According to PBE0@PBE, the (001) facet of rock-salt potassium chloride [Fm-3m, No. 225] (15.6 Å slab) has an electron affinity of 0.62 eV. Measurements on KCl (Fm-3m) find an electron affinity of 0.413 eV.
At the PW91 level, a nitrogen atom occupying an oxygen lattice site in CuBiOTe [P4/nmm, No. 129] (N doping level: 25%) shows a density of electronic states g(E) within roughly 0.4 eV on either side of the Fermi level of 0.226 states/eV per atom.